With r2SCAN+rVV10, we obtain for InAs2Se6(11-1) surface (C2/c) a surface energy σ of 0.16 J/m^2.
With DFT (r2SCAN), we obtain for SrSnSe2 (strontium tin selenide) (P4/mmm) a density ρ of 5.19 g/cm^3 and a cohesive energy of the solid of 3.91 eV atom⁻¹.
With DFT (r2SCAN), we obtain for a (01-12) slab of AgNbO3 (silver niobium oxide) (R3c) a surface energy σ of 0.86 J/m^2.
Calculations on the (210) surface of HfO2 (Pca21) with DFT (r2SCAN) yield a surface energy σ of 1.57 J/m^2.
With HSE06, of the electrons alone, at long wavelengths, we obtain for Cs2Sn5Si3B16N16F24 (P1) a refr. index of 1.557 and a refractive index anisotropy (Δn) of 0.230.
With HSE06 with spin-orbit coupling, we obtain for PbYBiZrO6 (P2/c) a conduction-band-edge spin splitting calculated with HSE06 of 0.000 meV, a HSE06 band gap including spin-orbit coupling of 2.79 eV, a spin splitting at the top of the valence band with the HSE06 hybrid functional of 0.000 meV, a linear spin-splitting coefficient at the valence band maximum (HSE06) of 0.00 eV Å, a CBM k-linear spin-splitting strength (HSE06+SOC) of 0.00 eV Å and a HSE06+SOC band gap indirectness (E_dir − Eg) of 0.12 eV.
Calculations on LaSbSiO6 (P21/m) with DFT (r2SCAN) yield a magnetic moment of 0.00 μB/atom.
Calculations on Cs4Cu2Cd5S8 (cesium copper cadmium sulfide) (Pban) with DFT (r2SCAN) yield a formation energy per atom of -0.97 eV atom⁻¹.
Calculations on ScHf intermetallic (P4/nmm) with r2SCAN+D4, from the Fermi surface yield a mean plasma frequency of 2.86 eV.
With r2SCAN+rVV10, we obtain for ordered CuSe0.5S0.5 (P-4m2) a current spin polarisation (positive for majority spin) of 0.00 %, a square root of the Fermi-surface average of v_F² of 4.92 10⁵ m/s, a lowest plasma frequency ωp along any direction of 4.67 eV, a ρλ of 9.6 10⁻¹⁶ Ω m², a minimum ρλ over the transport axes of 8.8 10⁻¹⁶ Ω m² and a ρλ along the worst axis of 11.9 10⁻¹⁶ Ω m².
Calculations on a (10-14) slab of BaMg4SnSb2 (barium magnesium tin antimonide) (R-3m) with DFT (r2SCAN) yield an IP of 3.55 eV.
Calculations on Ti2O3 (titanium oxide) (C2/c) with r2SCAN+U yield a largest atomic magnetic moment of 0.63 Bohr magnetons, a μ0M of 0.00 T and a lowest energy among non-FM spin configurations, referenced to FM of -40 meV per magnetic atom.
With r2SCAN+U, at 300 K with vibrations, we obtain for Ni15Ti4O24 (P-3m1) a vibrationally corrected r²SCAN+U equilibrium volume at room temperature of 10.20 Å³ per atom.
Calculations on Mn2Ti3SnO12 (Cmm2) with r2SCANh yield a calculated direct gap Eg^dir of 2.13 eV, a density ρ of 5.11 g/cm^3 and an energy relative to competing phases of 36 meV/atom.
Calculations on a (103) slab of Ni8Pt intermetallic (Immm) with DFT (r2SCAN) yield a work function φ of 4.94 eV.
With hybrid DFT (HSE06), we obtain for MnPt3O8 (manganese platinum oxide) (P2/m) a calculated direct gap Eg^dir of 2.14 eV, a calculated band gap with SOC of 2.15 eV, a density ρ of 8.45 g/cm^3 and an energy relative to competing phases of 33 meV/atom.
With DFT (r2SCAN), we obtain for TiV3Mn6Fe8Si6 (Pmmm) an atomic volume of 10.9 Å³ per atom.
Calculations on the (011) surface of MgNbB4 (Pmma) with DFT (r2SCAN) yield a work function φ of 4.00 eV.
With Meep, on r2SCAN, we obtain for Mg3BiN (magnesium bismuth nitride) (P6_3/mmc) a wire-grid polarizer extinction ratio at 365 nm of 41.6 dB and a pass-axis transmittance of the wire grid at 365 nm of 62 %.
With DFT (r2SCAN), we obtain for La2SnO2S2 (R-3m) an atomic volume of 21.4 Å³ per atom.
With optB86b-vdW, we obtain for AgBiTi2O6 (silver bismuth titanium oxide) (Pmc2_1) a calculated band gap of 2.06 eV.
With LAK, we obtain for K4MgP14 (potassium magnesium phosphide) (P-1) a calculated band gap of 2.54 eV.
With DFT (r2SCAN), we obtain for TiMoSi4 (titanium molybdenum silicide) (F222) a shear elastic modulus of 134 GPa and a Young's modulus of 321 GPa.
With the Bethe-Salpeter equation for an X-ray absorption spectrum (on r2SCAN's bands), we obtain for (NF3)(CF4) (P21/c) a σ_abs at the first N K-edge XAS peak (BSE) of 24.65 Mb.